First-principles data

underdense amorphous InGaZnO4 of density 4.75 g/cm³, In atom (bonded to 5 O at 2.01 to 2.42 Å), sample 5, generated by quenching, no defect introduced by r²SCAN (remark: such values missed their lab check, which had only other elements; a learned potential made the glass) → indium-115 quadrupolar coupling C_Q 287 MHz, EFG asymmetry parameter η 0.78